Calculated properties

Within r²SCAN+rVV10, rhombohedral La6XeO12 in R-3 is found to have a volume of 16.4 Å³ per atom.

Within r²SCAN+rVV10, monoclinic PbNbO3F in P2_1/c is found to have a volume of 13.9 Å³ per atom.